DFT results

[PBE] FeCoB [Fmmm]: net magnetization = 0.98 μB/atom
[r2SCAN] tetragonal ordered Ba0.1Sr0.1Ca0.8 [P4/m, no. 83], (110) face, 18.6 Å thick film: electron work function = 2.77 eV
[LDA] orthorhombic RuWO5 [Amm2, no. 38], substitutional fluorine on the oxygen site (next to 2 Ru and 1 W), doped with 5% fluorine: density of states within about 0.4 eV of the Fermi energy = 0.228 states/eV per atom
[PBEsol] t-ZrO2, (100) face, 5.4 Å thick film: average nearest-neighbor distance = 2.065 Å, film thickness t from the outermost nuclear positions = 3.808 Å, min. internuclear distance = 2.041 Å
[revTPSS] VTaNbC3 [P3m1], Zr substituting for Nb, 1 in 4 (remark: doubtful: the cells may differ in a second way, such as a distortion that only some of them made, so their differences needn't come from the stated change): density of states within about 0.4 eV of the Fermi energy = 0.361 states/eV per atom
[HSE06@PBE] monoclinic ordered GaSe0.75S0.25 [Cm, no. 8], freestanding sheet, 2 monolayers: calculated Eg = 2.46 eV
[CHGNet 0.3.0 (machine-learned potential)] orthorhombic HfPdSi [Pnma, no. 62], (010) face, 5.8 Å thick film: surface energy γ = 1.25 J/m²
[SevenNet-l3i5 (machine-learned potential)] wilkmanite (Ni3Se4) [C2/m], (001) surface, 5.3 Å film: surface energy γ = 0.63 J/m²
[LDA] Ti2CoCu [P21/m]: calculated Eg = 0.00 eV
[MACE-MPA-0 (machine-learned potential)] PdNi [P-3m1], (10-10) surface, 6.9 Å film: surface energy γ = 1.46 J/m²
[r2SCAN+rVV10] cubic CoAl3 [Pm-3m, no. 221]: density of states within about 0.4 eV of the Fermi energy = 0.342 states/eV per atom
[PBEsol] In2Ga3PAs4 [I-4m2], (100) surface, 8.2 Å film: conduction band minimum below the vacuum level = 3.99 eV
[PBE] rhombohedral ZrTaC2 [R-3m, no. 166], neutral interstitial hydrogen atom, supercell size: 28 atoms: density of states within about 0.4 eV of the Fermi energy = 0.270 states/eV per atom
[PBEsol] full-Heusler MnNi2Sb, (110) face, 6.3 Å thick film: net magnetization = 1.06 μB/atom
[PBE] rhombohedral Al2NP [R3m, no. 160], neutral phosphorus vacancy, 28-site supercell, all Δμ = 0 relative to the elemental phases (remark: doubtful: it includes the strain energy of another functional's geometry): formation energy E_f = 0.59 eV
[PET-OMat-S (machine-learned potential)] orthorhombic ordered CeAlGe0.5Si0.5 [Imm2, no. 44]: volume = 21.8 Å³ per atom